First-principles data

We ran rev-vdW-DF2//r2SCAN+rVV10 on the reaction H(surface) + HI(g) → I(surface) + H2(g) on I-for-H exchanged 4H-SiC(0001) (6.1 per nm²) starting from one H on every top Si (0.98 nm² cell) (remark: r2SCAN+rVV10 missed its lab check on metals; on the hexagonally stacked one of this polytype's two terraces) and found that its integral reaction energy at this coverage, averaged from zero coverage is -0.43 eV and its mean reaction energy between 3.1 nm⁻² and this coverage is -0.04 eV. We ran ωB97M-V//r2SCAN+rVV10 on the reaction O-ZnMe* + H → O-Zn(CH2)* + H2 (hydrogen abstraction by a radical; following O-H* + ZnMe2 → O-ZnMe* + CH4; the grafted Zn is bonded to one O of the surface) on α-cristobalite SiO2(101) with 4.9 single silanols per nm² (1.63 nm² cell) (remark: not checked against measurements) and found that its adsorption energy before reaction (negative if bound) is 0.06 eV, its reaction energy with both reactants and products at infinite separation is 0.01 eV, its energy of reaction from isolated reactants to adsorbed products, before any product desorbs is -0.09 eV and its energy of desorption of the gaseous product is 0.10 eV.